formula & space group & system & theory & remark & result \\
\hline
GaN & P6$_{3}$mc & ordered alloy with Al substituting for 1 of 8 Ga atoms, wurtzite phase, neutral Ga$_{7}$AlN$_{8}$ cell with P3m1 symmetry, under uniaxial tensile stress in the [0001] direction & RPBE & - & true axial stress σ$_{t}$ under 1% tensile strain 3.14 GPa; true axial stress σ$_{t}$ under 2.5% tensile strain 7.78 GPa; true axial stress σ$_{t}$ under 5% tensile strain 14.9 GPa; true axial stress σ$_{t}$ under 7.5% tensile strain 21.0 GPa; true axial stress σ$_{t}$ under 10% tensile strain 25.5 GPa; true axial stress σ$_{t}$ under 12.5% tensile strain 27.1 GPa \\
bare, unpassivated (10-10) AlN & - & C atom (in C2H6N; bonded to 2 H and N, and to N of the surface) of reacted Sn(NMe2)4 (split into C4H12N2Sn (on Al and N), C2H6N (on Al and N) and C2H6N (on Al)), coverage 0.59 × 10¹⁴ cm⁻² & r2SCAN on r2SCAN+rVV10 geometries & other products may be lower & Bader charge on C in the ground state 0.55 e; Bader atomic charge q(C) in the core-hole final state, hole charge counted -0.48 e; Bader electrons gained by the adsorbate upon core-hole creation (overestimates the charge transfer) 0.67 \\
diffusion of the pair of substitutional Sb and a vacancy on Si sites along the (103)[010] symmetric tilt grain boundary in C11b MoSi2 & - & - & GGA-PBEsol & not checked against measurements & defect formation energy at the boundary minus that of the same defect in bulk MoSi$_{2}$ -1.28 eV \\
amorphous mixed oxide of indium, gallium and zinc in the atomic proportions 2:3:1 & - & O atom (bonded to 2 In and 1 Zn; 2.28 Å from the defect) at an O vacancy holding one H (charge -1; as H on metal; the missing O was bonded to 2 In and 1 Ga; nearest metals In at 1.6 Å, Ga at 2.4 Å, In at 2.4 Å, Ga at 2.8 Å and Zn at 3.1 Å) & HSE06 on r2SCAN geometries & such values missed their lab check; a learned potential made the glass; metals trap two of the electrons, and in HSE06 such forms are almost never as stable as charge +1 & ¹⁷O C_Q 3.40 MHz \\
COOH adsorbed on ethylbenzene-precovered Mo(321) (1.2 PhEt/nm²) & - & 1.67 nm² cell, PhEt: ethylbenzene & rev-vdW-DF2 & - & minimum adsorbate–surface O–Mo distance 2.19 Å; minimum adsorbate–surface C–Mo distance 2.12 Å; largest O-C bond length inside the adsorbate 1.35 Å; O–H bond length in the adsorbate 0.98 Å \\
α-cristobalite SiO2(101) with 2.4 OSiMe3 and 2.4 OH per nm² & - & C atom (in a molecule with no bond to the surface; bonded to 2 H and 2 C; one of 2 alike) of intact adsorbed BuNH2, coverage 0.61 per nm² & r2SCAN ΔSCF on r2SCAN+rVV10 geometries & not checked against measurements; one of several forms of this termination & core-level C 1s binding-energy shift (relative to C bonded to 2 H and 2 C in gaseous BuNH2, a mean over 2 such atoms) -0.82 eV; initial-state part of the C 1s shift (relative to C bonded to 2 H and 2 C in gaseous BuNH2, a mean over 2 such atoms) 0.10 eV; final-state (screening) part of the C 1s shift (relative to C bonded to 2 H and 2 C in gaseous BuNH2, a mean over 2 such atoms) -0.92 eV \\
reaction H2* + Cl* → HCl* + H* on Sc/Si-terminated ScSi(010) (axes c < a < b) & - & - & harmonic transition-state theory on optB88-vdW//rev-vdW-DF2 & the same calculation in rev-vdW-DF2 missed its lab check on barriers; freeing the products takes more than this barrier; probably too high; no saddle, and the path may rise further; a reactant or product has no intact minimum & lg(k$_{f}$/s⁻¹) at 200 °C, site-normalised, unit coverages -7.7; lg(k$_{f}$/s⁻¹) at 300 °C, site-normalised, unit coverages -3.9; lg(k$_{f}$/s⁻¹) at 400 °C, site-normalised, unit coverages -1.3 \\
bare (110) facet of GaAs & - & band of the Mo-Cl stretch of Cl bonded to Mo (one mode per cell) at the reacting site after the step MoO2Cl2 → MoO2Cl* + Cl*, cell covering 1.4 square nanometres & GGA-PBEsol & the product may have lower forms & average length of the stretching bonds 2.229 Å \\
hydroxylated TiO$_{2}$(001) (anatase), 4.7 terminal OH nm⁻² & - & etch step *Ti + *OH + HCl(g) → *Ti-Cl + H2O(g) (HCl turning OH into H2O), simulation cell with a 1.28 nm² cross-section parallel to the surface & ωB97M-V//r2SCAN+rVV10 & not checked against measurements; other bonds change too & ΔE (separated reactants → separated products, best site) -0.06 eV \\
amorphous mixed oxide of indium, gallium and zinc in the atomic proportions 1:4:1 & - & O atom (bonded to 2 Ga at 1.82 to 1.85 Å), no defects, quench #6 & LAK on r2SCAN geometries & such values missed their lab check; a learned potential made the glass; the sign means little, as η is near 1 & ¹⁷O C_Q -4.43 MHz \\
layered hexagonal (held flat) Zn0.67Mg0.33O with Na on 8.33% of the cation sites and compensating vacancies on 4.17% of the O sites & - & stress-free, one quasi-random Zn28Mg16Na4O46 cell & r2SCAN+rVV10 & - & mean Bader charge on Zn atoms 1.29 e; mean Bader charge on Mg atoms 1.74 e; mean Bader charge on Na atoms 0.84 e; mean Bader charge on O atoms -1.46 e \\
bare Au(111) & - & gain peak (mostly the umbrella of CH3 bonded to Si) in the infrared difference spectrum (after less before, reacting groups only, field normal to the surface, 20 cm-1 line width) of the step SiMe3(NMe2) → SiMe3* + NMe2*, 1.2 nm² cell & r2SCAN+rVV10 & such values missed their lab check in r2SCAN+rVV10; the real surface's full reconstruction is left out; the product may have lower forms & harmonic vibrational wavenumber ν̃ 1254 cm⁻¹ \\